Formula & Space group & System & Method & Remark & Result \\
\hline
bare Ge(001)-2×1 surface & - & neutral Al atom on Ge's site, slab model with a 1.28 nm² lateral cell & r²SCAN+rVV10 & - & average Al–host bond length for Al in the sixth atomic layer 2.45 Å; mean length of the Al atom's bonds to the host (in the ninth atomic layer) 2.45 Å \\
a 4-atom Ru cluster on Co(0001) & - & lowest flat-lying form & RPBE & its magnetic state differs between methods & minimum intra-cluster Ru-Ru bond length 2.37 Å; d$_{min}$ to surface Co 2.43 Å; sum of the Bader charges of the cluster atoms -0.28 e; Hirshfeld-partitioned net spin moment on the supported cluster 2.4 Bohr magnetons; binding energy of the cluster to the surface, relative to the free cluster in the same frozen geometry (positive if bound) 8.60 eV \\
interstitial H near the interface of SiO2 on the polar faces of 4H-SiC & - & 1.5 Å into the amorphous SiO2 from interface 2, the C face, (000-1), of 4H-SiC against SiO2, bonded to 2 O at charge +1, bonded to 1 O at charge -1 & HSE06 & one site in one model; a metastable level; includes a wider rearrangement of the stack; the H stays a proton, with its electrons on the stack's own atoms; not converged with the cell's size; its depth differs with its charge; this method missed its lab check; includes rebonding & E$_{opt}$(0 → -1) above E$_{V}$ of 4H-SiC 3.17 eV; ionic relaxation energy in charge state -1 after a vertical transition from charge state 0 1.84 eV; configuration-coordinate difference ΔQ between the 0 and -1 charge states 15.4 amu^½ Å \\
amorphous phase of In-Ga-Zn-O with 4:2:3 cation stoichiometry & - & O atom (neighbours Ga at 1.83 Å (which has 4 O), Zn at 2.11 Å (5 O), In at 2.18 Å (5 O), In at 2.32 Å (5 O); 3.04 Å from the defect) at an O vacancy holding one H (charge -1; as H on metal; the missing O was bonded to 2 In and 1 Zn; nearest metals In at 1.7 Å, In at 2.1 Å, Zn at 2.1 Å, In at 3.4 Å and In at 3.5 Å) & r2SCAN & such values missed their lab check; a learned potential made the glass; metals trap two of the electrons, and in HSE06 such forms are almost never as stable as charge +1 & ¹⁷O NMR quadrupolar coupling parameter C_Q 3.27 MHz; asymmetry parameter η of the electric field gradient tensor 0.47 \\
Cu-decorated bcc Mo Σ11(332)[1$\bar{1}$0] symmetric tilt GB & - & dopant on Mo site, 4.3 dopant atoms/nm² & LAK + Landauer transport & the same calculation in r2SCAN missed its lab check on pure metals' clean boundaries; may not be converged & increase in resistance-area product over the clean boundary -0.050 fΩ m²; specific resistance 0.907 fΩ m²; average electron reflection coefficient 51.2 %; areal Landauer conductance 0.5641 ×10¹⁵ S/m² \\
subsurface interstitial H under the Al/Rh-terminated RhAl(110) surface & - & the most weakly bound atom of an adsorbed layer of 10.6 H atoms/nm² (8 per cell), with the others left on the surface, most stable site 2.15 to 4.3 Å deep & rev-vdW-DF2 & this method missed its lab check on pure metals & energy referenced to hydrogen adsorbed on the surface 1.36 eV \\
the Σ13 (31-40)[0001] symmetric tilt grain boundary in hcp Os & - & - & r²SCAN + Landauer transport & this method missed its lab check; may not be converged & specific resistance 1.11 fΩ m²; average electron reflection coefficient 56.2 %; areal Landauer conductance 0.5052 ×10¹⁵ S/m² \\
thermal ALD of RhSi on Si-terminated MnP-type RhSi(011) (b < a < c) using RhH(PF$_{3}$)$_{4}$ followed by SiH$_{3}$Cl & - & doses: 10 Pa for 2 s then 100 Pa for 10 s, with 5 s purges & a mean-field microkinetic model on RPBE//rev-vdW-DF2 (worse than guessing on published processes) & this model missed its lab check; growth from the precursor alone may be false; no growth of RhSi; that may be false, as this functional puts deposition too far uphill & net Rh deposition per ALD cycle at 100 °C 0.00 atoms/nm²; net Si deposition per ALD cycle at 100 °C 0.00 atoms/nm²; net Rh deposition per ALD cycle at 300 °C 0.00 atoms/nm²; net Si deposition per ALD cycle at 300 °C 0.00 atoms/nm²; net Rh deposition per ALD cycle at 400 °C 0.00 atoms/nm²; net Si deposition per ALD cycle at 400 °C 0.00 atoms/nm² \\
dissociative electron capture by gaseous PHCl to give PCl⁻ and atomic hydrogen & - & - & ωB97M-V//ωB97X-D3(BJ) & not checked against measurements & thermochemical threshold at 0 K 1.90 eV \\
carbon & Fd$\bar{3}$m & vanadium substitutional, relaxed off-site V configuration, +1 charge state & PBEsol (partly with r²SCAN force constants) + T-matrix & not checked against measurements; from a small supercell, whose images affect the defect strongly & frequency of resonant phonon scattering 9.2 THz \\
the Si vacancy on Si-terminated CuAl2-type Ta2Si(211) & - & top atoms shifted to the lowest form found in the cut's own cell & PBEsol + transition-state theory with r²SCAN vibrations & the same calculation in r2SCAN missed its lab check on pure metals' adatoms; this form of the face wouldn't be stable in equilibrium & lg D$_{defect}$ (D in cm²/s, 300 °C, ⊥ [$\bar{1}$11]) -23.4; lg(δD) for surface mass transport, δD in cm³/s, T = 100 °C, across [$\bar{1}$11], stoichiometric crystal -46.5; lg(δD) for surface mass transport, δD in cm³/s, T = 300 °C, across [$\bar{1}$11], stoichiometric crystal -33.4; lg(δD) for surface mass transport, δD in cm³/s, T = 400 °C, across [$\bar{1}$11], stoichiometric crystal -29.8 \\
an isolated pair of neutral N and Au atoms & - & lowest electronic state found, classical scattering by the repulsive part of the potential, N striking Au at rest, by laboratory energy & scalar-relativistic r²SCAN & not checked against measurements & stopping cross section due to elastic nuclear collisions at 107 eV 37.6 eV Å²; stopping cross section due to elastic nuclear collisions at 321 eV 69.4 eV Å²; stopping cross section due to elastic nuclear collisions at 1071 eV 121 eV Å²; stopping cross section due to elastic nuclear collisions at 3213 eV 173 eV Å² \\